crystal, case, theory, remark, d_min(F_molecule–H_inhibitor) [Å], "vertical position of the precursor's Mo atom relative to the topmost non-hydrogen atom of the unperturbed layer, positive above [Å]", adsorbate net charge from Bader analysis [e]
a-SiO2 (4.1 OH/nm²), "MoF6 adsorbed on a full inhibitor layer of (dimethylamino)trimethylsilane (bound by SiMe3(NMe2) + H* → SiC3H9* + C2H7N; 2.8 per nm²), less one molecule per cell,, 1.45 nm² cell", r2SCAN+rVV10, one patch of a glass that a learned potential made; the slab has a lower form, 2.35, 0.1, -0.05
bare TiN(100), "MoOF4 adsorbed on a full inhibitor layer of acetic acid (bound by AcOH → C2H3O2* + ½ H2; 5.6 per nm²), 1.78 nm² cell", r2SCAN+rVV10, "its electronic state is in doubt; the adsorbed precursor is ionized, so this holds only at about one per cell", 2.29, 2.4, -0.72
bare W(110) surface, "MoF6 adsorbed on a full inhibitor layer of pyridine (bound by pyridine → C5H4N* + ½ H2; 4.7 per nm²), less one molecule per cell,, 1.48 nm² cell", r2SCAN+rVV10, "it binds more strongly between the inhibitors; the adsorbed precursor is ionized, so this holds only at about one per cell", 2.19, 1.4, -0.95